DFT results

Compound; Space group; System; Functional; Remark; Result
tetragonal intermetallic Ag7Cu; P4/mmm; (110) surface plane, 10.1 Å film; PBEsol; -; density of states within about 0.2 eV of the Fermi level 0.264 states/eV per atom
tetragonal intermetallic Zr5Cu3; P4/mmm; neutral missing Cu atom (12-fold site), 32-atom cell; HSE06; doubtful: the cells may differ in a second way, such as a distortion that only some of them made, so their differences needn't come from the stated change; density of states within about 0.4 eV of the Fermi level 0.697 states/eV per atom
trigonal HfSn3S7Te; P3m1; -; r²SCAN+D3(BJ); -; density of states within about 0.4 eV of the Fermi level 0.125 states/eV per atom
UAs; Pm-3m; (110) surface, 7.3 Å film; HSE06; doubtful: the result may have an error that comes from the set-up or the analysis; largest spin moment on one atom 2.519 μB
Co2Ga2Ge; P-3m1; Tl substituting for Ga, 1 in 12; HISS; -; density of states within about 0.4 eV of the Fermi level 0.414 states/eV per atom
cubic Pd2CuAs (palladium copper arsenide); Fm-3m; neutral Cu antisite on the As site, 32-atom cell, from the pure elements; vdW-DF3-opt2; doubtful; defect formation energy 0.05 eV
rhombohedral CrTiSiN; R3m; (11-20) surface plane, 5.8 Å film; r2SCAN; -; surface energy 1.71 J/m²
orthorhombic intermetallic MgHfNi2Bi2; Fdd2; neutral missing Hf atom, 24-atom cell, from the pure elements; r²SCAN+rVV10; -; defect formation energy 2.48 eV
Nb2W8Mo; C2/m; (001) surface, 6.8 Å film; HSE06; -; theoretical band gap 0.00 eV
Pb2SeTe; P2/m; Sb substituting for Se (site 2 of 2), 1 in 6; HSE06; -; substitution energy 1.88 eV
intermetallic RhCu5; -; (010)-oriented film, about 7 Å thick, with Pt for the outermost Cu; r2SCAN; -; density of states within about 0.2 eV of the Fermi level 0.993 states/eV per atom
La2RuFeSi4; Amm2; (010) surface, 6.3 Å film; PBEsol; -; surface energy 1.84 J/m²
monoclinic intermetallic Co3Ni8; C2/m; (100) surface plane, 7.5 Å film; PBEsol; -; "mean distance to the nearest neighbour 2.382 Å; distance between the film's outermost nuclei 6.930 Å; shortest distance between two atoms 2.344 Å"
Ra2BiSb3O12; C2; -; r2SCAN; -; "mean distance from Bi to its 6 nearest neighbours 2.113 Å; mean distance from Sb to its 6 nearest neighbours 2.002 Å"
hexagonal intermetallic YRh3Cu2; P6/mmm; neutral Cu antisite on the Rh site, 36-atom cell; HSE06; -; density of states within about 0.4 eV of the Fermi level 0.617 states/eV per atom
cubic intermetallic CaLaCuGa; F-43m; -; PBEsol; -; bulk modulus 53 GPa
C3NH5Br; -; isolated sheet; r²SCAN+D3(BJ)-ATM; -; electron affinity 2.91 eV
cubic Y3Cu3Sb4 (yttrium copper antimonide); I-43d; As substitutional on Sb, 1 in 16; MACE-MPA-0 (machine-learned potential); -; substitution energy -0.09 eV
rhombohedral KIrF6 (potassium iridium fluoride); R-3m; (11-20) surface plane, 15.2 Å film; PBEsol; -; work function 6.96 eV
monoclinic Sn2TiPtS4Te4; Cm; -; PBEsol; -; "density of states within about 0.4 eV of the Fermi level 0.329 states/eV per atom; energy of mixing from SnPtS2Te2 and SnTiS2Te2 in the Imm2 structure -6.186 meV/atom"
trigonal intermetallic BaSr2Ca4; P3m1; neutral Ba antisite on the Ca site (next to 3 Ba, 6 Ca and 3 Sr), 28-atom cell; r2SCAN; -; density of states within about 0.4 eV of the Fermi level 1.296 states/eV per atom
tetragonal intermetallic Zr2Co2Au; P4/mbm; (100) surface plane, 6.9 Å film; r2SCAN; -; density of states within about 0.2 eV of the Fermi level 0.858 states/eV per atom
monoclinic LiFeAl2O6 (lithium iron aluminum oxide); C2/m; (010) surface plane, 16.8 Å film; PBEsol; not the ground state; electron affinity 5.74 eV
Hf2CN; Pmm2; -; vdW-DF2; -; density of states within about 0.4 eV of the Fermi level 0.210 states/eV per atom